DFT results

K2WCl6 [#225] | PBE | net spin moment 0.22 Bohr magnetons per atom
CsAuTe [#51] | HSE06 with spin-orbit coupling | computed energy gap 1.65 eV
BaLu2F8 [#23] | PBE | E_f -3.94 eV per atom
FeSnO2F2 [#31], start: HSE06 | spin-polarised G0W0 from HSE06 (with PBE+U's spin-orbit coupling added) | SOC-corrected G₀W₀ bandgap (HSE06 starting point) 2.47 eV | conduction band edge spin splitting (HSE06+G0W0 with SOC) 0.00 eV | energy of the lowest unoccupied d state above the CBM (G0W0 on HSE06, with SOC) 3.21 eV